First-principles data

NaKCl2 (P4/mmm), Te substituting for Cl (next to 2 K and 4 Na), 1 in 16
functional: r2SCAN
M<sub>tot</sub> per cell: 0.998 Bohr magnetons
maximum local spin moment: 0.475 Bohr magnetons

ScGaN2 (P3m1), (11-20) surface, 5.1 Å film
functional: PBE
nearest-neighbor distance averaged over all atoms: 1.947 angstrom
film thickness measured between the outermost atomic centers: 3.484 angstrom
minimum interatomic distance: 1.872 angstrom

NiCuAl (110) surface (I4mm), 12.3 Å film
functional: r2SCAN
electronic density of states near the Fermi level (within about 0.2 eV): 0.422 states/eV per atom

AlBN<sub>2</sub> (11-20) surface (P3m1), 8.6 Å film
functional: HSE06
VBM depth below vacuum: 5.91 eV

BaCo<sub>2</sub>As<sub>2</sub> (101) surface (I4/mmm), 3.7 Å film
functional: PBEsol
nearest-neighbor distance averaged over all atoms: 2.465 angstrom
film thickness measured between the outermost atomic centers: 2.665 angstrom
minimum interatomic distance: 2.261 angstrom

YCd<sub>4</sub>SbS<sub>3</sub>O (Pmmm)
functional: MACE-MPA-0 (machine-learned potential)
maximum zone-centre phonon frequency ω<sub>max</sub> of the modelled cell: 333.7 cm^-1

HfSe<sub>2</sub> (P-3m1), neutral Hf vacancy, under -1.5% of biaxial strain in the (0001) plane, 27-atom cell, Hf-rich
functional: PBE+D3(BJ)
energy of formation: 6.67 eV

AlSb (R-3m)
functional: r2SCAN+D3(BJ)
electronic density of states near the Fermi level (within about 0.2 eV): 0.426 states/eV per atom
⟨v<sub>F</sub>⟩: 11.06 10⁵ m/s

MoCo, (101) film, about 8 Å thick ({111} on the underlying cubic axes), with Ir for the outermost Co
functional: PBEsol
electron work function: 5.32 eV

alpha-Al2O3 (R-3c), (0001) surface, 8.7 Å film
functional: PBE
E<sub>surf</sub>: 1.59 J/m^2
measured: Al2O3 (R-3c): mean surface energy 1 J/m² (from equilibrium with liquid nickel, sessile drop)

NaZnP (P4/nmm), Ga at the Zn position, under +3% of biaxial strain in the (001) plane, 1 in 8
functional: PBE+D3(BJ)
calculated ε(lowest unoccupied) − ε(highest occupied): 0.000 eV

Mo, (001) film, about 8 Å thick, with W for the outermost Mo
functional: r2SCAN
electron work function: 4.15 eV